According to PBE+D3(BJ), the (010) surface of CsGeBr2Cl [Cm] (8.0 Å film) has an E_vac − E_CBM of 3.23 eV.

According to DFT-PBE, a (112̄0)-oriented surface of LiScS₂ [R3̄m, rhombohedral] (7.4 Å thick film) has an E_vac − E_CBM of 3.50 eV.

At the hybrid DFT (HSE06) level, a sheet of ZrSnSe3S shows an E_vac − E_CBM of 6.09 eV.

According to DFT-PBEsol, a (112̄0)-oriented surface of ZnSiAsBi [R3m, rhombohedral] (8.3 Å thick film) has an E_vac − E_CBM of 4.42 eV.

According to hybrid DFT (HSE06), the (11-20) surface of Pb2SeTe [R-3m] (4.4 Å film) has an E_vac − E_CBM of 3.21 eV.

According to DFT-PBEsol, the (10-10) surface of HgZnS2 [P63mc] (6.8 Å film) has an E_vac − E_CBM of 4.58 eV.

At the DFT-PBEsol level, a (001)-oriented surface of rutile TiO₂ [P4₂/mnm, tetragonal] (4.4 Å thick film) shows an E_vac − E_CBM of 3.99 eV. Measurements on TiO2 (rutile, P42/mnm) find an electron affinity of 4 eV (single crystal, derived from Au barrier height, assuming effective mass 9 m0, Au Schottky barrier).

At the DFT-PBEsol level, the (11-20) surface of Si2CGe [R3m] (3.4 Å film) shows an E_vac − E_CBM of 4.21 eV.

According to PW91, the (0001) surface of alpha-Ga2O3 [R-3c] (4.5 Å film) has an E_vac − E_CBM of 4.00 eV. Experiment gives Ga2O3 (C2/m) an electron affinity of 4 eV (approximate).

At the PBEsol+D3(BJ) level, an atomically thin sheet of Sb₂Te₃ [R3̄m, rhombohedral] (number of layers: 3) shows an E_vac − E_CBM of 4.40 eV.

At the DFT (LDA) level, the (110) surface of alpha-CsCl [Pm-3m] (14.4 Å film) shows an E_vac − E_CBM of 1.17 eV.

At the HSE06@PBE level, a (001)-oriented surface of galena (PbS) [Fm3̄m, cubic] (8.8 Å thick film) shows an E_vac − E_CBM of 3.28 eV. Experiment gives PbS (Fm-3m) an electron affinity of 4.6 eV (300 K).